hydroxyl-covered anatase TiO2(001) with a terminal OH density of 4.7 × 10¹⁴ cm⁻², Si atom (in Cl5Si2; bonded to 3 Cl and Si) of the adsorbed product of the step O-H* + Si2Cl6 → O-Si(SiCl3)Cl2* + HCl (SiCl3 = trichlorosilyl), coverage 0.78 per nm²; r2SCAN on r2SCAN+rVV10 geometries (remark: the real surface's full reconstruction is left out; the product may have lower forms); net Bader charge of the silicon atom in the ground state 2.12 e; net Bader charge of the core-ionized silicon atom, core-hole charge included 1.37 e; change in adsorbate Bader electron population from the ground state to the core-hole state (overestimates electron transfer) 0.10
Si substituted at the W position in non-crystalline Ru46W28N26, mean over sites; DFT (r2SCAN) (remark: a learned potential made the glass); Si Bader charge 1.70 e; Bader region volume of the Si atom 8.2 Å3; on-site magnetic moment of Si 0 Bohr magnetons; distance from Si to its nearest neighbor 1.79 Å
disilicon dinitride oxide (Si2N2O) (Cmc21, No. 36), C-C pair (C_N–C_N), charge +2; DFT (r2SCAN); Q_Si (Bader, single atom at r = 1.7 Å from the defect centre) 2.96 e; Q_Si (Bader, single atom at r = 2.2 Å from the defect centre) 3.07 e; Q_Si (Bader, single atom at r = 2.3 Å from the defect centre) 3.07 e; Q_Si (Bader, single atom at r = 2.5 Å from the defect centre) 3.06 e; Q_N (Bader, single atom at r = 2.6 Å from the defect centre) -2.30 e; Q_O (Bader, single atom at r = 2.8 Å from the defect centre) -1.62 e
GaAs(110) with one OH on each surface Ga atom and one H on each surface As atom, Si atom (in SiH3; bonded to 3 H, and to O of the surface) of the adsorbed product of the step O-H* + SiH3(NiPr2) → O-SiH3* + HNiPr2, coverage 0.74 per nm²; r2SCAN on r2SCAN+rVV10 geometries (remark: the surface is metastable, as it has a lower form; the product may have lower forms); net Bader charge of the silicon atom in the ground state 2.79 e; net Bader charge of the core-ionized silicon atom, core-hole charge included 2.21 e; change in adsorbate Bader electron population from the ground state to the core-hole state (overestimates electron transfer) 0.30
hydroxylated (0001) surface of wurtzite ZnO with 5.6 bridging OH groups per nm², Si atom (bonded to 2 N and 2 C, and to O of the surface) of intact adsorbed SiMe2(NMe2)2, coverage 0.92 per nm²; r2SCAN on r2SCAN+rVV10 geometries (remark: the slab has an unscreened polarization field; a bond of the surface opens); net Bader charge of the silicon atom in the ground state 2.94 e; net Bader charge of the core-ionized silicon atom, core-hole charge included 2.32 e; change in adsorbate Bader electron population from the ground state to the core-hole state (overestimates electron transfer) 0.29
Mo(110), with half a layer of O in threefold hollows (2×1), Si atom (in C8H21N2Si; bonded to H and 2 N, and to O of the surface) of reacted SiH2(NEt2)2 (split into C8H21N2Si (on O) and H (on Mo)), coverage 0.55 per nm²; r2SCAN on r2SCAN+rVV10 geometries (remark: other products may be lower); net Bader charge of the silicon atom in the ground state 3.00 e; net Bader charge of the core-ionized silicon atom, core-hole charge included 2.80 e; change in adsorbate Bader electron population from the ground state to the core-hole state (overestimates electron transfer) 0.41
zircon-type hafnium silicate, Ti-H pair (Ti_Hf–H_i), charge +1, atom: Si with 4 O at 1.60 to 1.71 Å, 2.2 Å from the defect; DFT (r2SCAN); net Bader charge on Si in the ground state 3.18 e; Bader charge difference Δq of Si (defective minus pristine crystal) -0.01 e
NH2- and NH-covered beta-phase Si3N4(10-10) (4.5 and 4.5 per nm², respectively), surface Si atom (bonded to 3 N, and to O of the adsorbate; 1.3 Å below the adsorbate-free surface's top heavy atom) beside adsorbed atomic O, coverage 0.76 per nm²; r2SCAN on r2SCAN+rVV10 geometries (remark: at best metastable, as a reacted form is lower; a bond of the surface opens); net Bader charge of the silicon atom in the ground state 3.10 e; net Bader charge of the core-ionized silicon atom, core-hole charge included 3.12 e
bare Ge(100), with buckled dimers (p(2×2)), Si atom (bonded to 3 H and N) of intact adsorbed SiH3(NiPr2), coverage 0.78 per nm²; r2SCAN on r2SCAN+rVV10 geometries; net Bader charge of the silicon atom in the ground state 2.71 e; net Bader charge of the core-ionized silicon atom, core-hole charge included 1.92 e; change in adsorbate Bader electron population from the ground state to the core-hole state (overestimates electron transfer) 0.30
bare Si0.5Ge0.5(100) slab with surface dimers buckled in a p(2 × 2) pattern, surface Si atom (bonded to 3 Ge, and to C of the adsorbate; 0.4 Å below the adsorbate-free surface's top heavy atom) beside reacted AlMe2(OiPr) (split into C4H10AlO (on Ge and Si) and CH3 (on Si)), coverage 0.82 per nm²; r2SCAN on r2SCAN+rVV10 geometries (remark: one random arrangement of the alloy; other products may be lower); net Bader charge of the silicon atom in the ground state 1.04 e; net Bader charge of the core-ionized silicon atom, core-hole charge included 0.01 e
bare Co(0001), Si atom (in ClHSi; bonded to H and Cl, and to 3 Co of the surface) of reacted SiH3Cl (split into ClH2Si (on Co) and H (on Co)), coverage 1.19 per nm²; r2SCAN on r2SCAN+rVV10 geometries (remark: other products may be lower); net Bader charge of the silicon atom in the ground state 1.67 e; net Bader charge of the core-ionized silicon atom, core-hole charge included 0.62 e; change in adsorbate Bader electron population from the ground state to the core-hole state (overestimates electron transfer) 1.53
clean NiSi(010) surface (indexed in Pnma with b as the shortest axis), surface Si atom (bonded to 4 Ni and Si, and to C of the adsorbate; level with the adsorbate-free surface's top heavy atom) beside intact adsorbed Ru(EtCp)2, coverage 0.44 per nm²; r2SCAN on r2SCAN+rVV10 geometries (remark: the thin slab distorts; the surface is metastable, as it has a lower form; partly dissociated, with a bond stretched by over 18%); net Bader charge of the silicon atom in the ground state 0.84 e; net Bader charge of the core-ionized silicon atom, core-hole charge included -0.03 e
pristine p(2×2)-reconstructed Si(100) with buckled dimers, surface Si atom (bonded to 3 Si, and to Ti of the adsorbate; 0.4 Å below the adsorbate-free surface's top heavy atom) beside intact adsorbed TiI4, coverage 0.85 per nm²; r2SCAN on r2SCAN+rVV10 geometries (remark: at best metastable, as a reacted form is lower); net Bader charge of the silicon atom in the ground state -0.18 e
Si substituted at the Zr position in non-crystalline Zr41Si11N48, mean over sites; DFT (r2SCAN) (remark: a learned potential made the glass); Si Bader charge 2.90 e; Bader region volume of the Si atom 4.5 Å3; on-site magnetic moment of Si 0 Bohr magnetons; distance from Si to its nearest neighbor 1.75 Å
bare β-Ga2O3(010), Si atom (in H8NSi3; bonded to 3 H and N; Si-N 1.84 Å) of reacted trisilylamine (split into H8NSi3 (on Ga and O) and H (on Ga)), coverage 0.73 per nm²; r2SCAN on r2SCAN+rVV10 geometries (remark: the surface is metastable, as it has a lower form; other products may be lower); net Bader charge of the silicon atom in the ground state 2.70 e; net Bader charge of the core-ionized silicon atom, core-hole charge included 1.91 e; change in adsorbate Bader electron population from the ground state to the core-hole state (overestimates electron transfer) 0.19
H/Ru(0001) (1 ML, fcc hollow), Si atom (in a molecule with no bond to the surface; bonded to 2 N and 2 C) of intact adsorbed SiMe2(NMe2)2, coverage 0.99 per nm²; r2SCAN on r2SCAN+rVV10 geometries (remark: at best metastable, as a reacted form is lower); net Bader charge of the silicon atom in the ground state 2.93 e
α-cristobalite SiO2(101) containing 4.9 Si–H bonds per nm², surface Si atom (bonded to H and 2 O, and to O of the adsorbate; 0.4 Å above the adsorbate-free surface's top heavy atom) beside adsorbed atomic O, coverage 0.61 per nm²; r2SCAN on r2SCAN+rVV10 geometries (remark: at best metastable, as a reacted form is lower; a bond of the surface opens); net Bader charge of the silicon atom in the ground state 3.10 e; net Bader charge of the core-ionized silicon atom, core-hole charge included 3.04 e
bare Cu2O(111), Si atom (in C3H9Si; bonded to 3 C, and to O of the surface) of reacted SiHMe3 (split into C3H9Si (on O) and OH (with O from the slab, with no bond to the surface)), coverage 0.81 per nm²; r2SCAN on r2SCAN+rVV10 geometries (remark: another termination may be more stable; the surface is metastable, as it has a lower form; includes a rearrangement of the slab; other products may be lower); net Bader charge of the silicon atom in the ground state 2.89 e; net Bader charge of the core-ionized silicon atom, core-hole charge included 2.17 e; change in adsorbate Bader electron population from the ground state to the core-hole state (overestimates electron transfer) 0.23
clean m-HfO2(-111), Si atom (bonded to 3 H and N, and to O of the surface) of intact adsorbed SiH3(NiPr2), coverage 0.76 per nm²; r2SCAN on r2SCAN+rVV10 geometries (remark: at best metastable, as a reacted form is lower); net Bader charge of the silicon atom in the ground state 2.83 e; net Bader charge of the core-ionized silicon atom, core-hole charge included 2.22 e; change in adsorbate Bader electron population from the ground state to the core-hole state (overestimates electron transfer) 0.29
adsorbate-free Pt(111), Si atom (in H3NSi3; bonded to H and N, and to 3 Pt of the surface; one of 3 alike) of reacted trisilylamine (split into H3NSi3 (on Pt) and 6 × H (on Pt)), coverage 0.94 per nm²; r2SCAN on r2SCAN+rVV10 geometries (remark: other products may be lower); net Bader charge of the silicon atom in the ground state 2.40 e; net Bader charge of the core-ionized silicon atom, core-hole charge included 1.28 e; change in adsorbate Bader electron population from the ground state to the core-hole state (overestimates electron transfer) 1.74
RuTi (Pm-3m), Si migration by the vacancy mechanism, on Ti's site, paired with a vacancy of Ti; DFT (r2SCAN); QTAIM (Bader) net atomic charge of Si at the saddle point 0.17 e; Si magnetic moment at the saddle point 0 Bohr magnetons; relaxation volume at the saddle point -5.4 Å3; d_min(Si-Ru) at the TS 2.60 Å; d_min(Si-Ti) at the TS 2.98 Å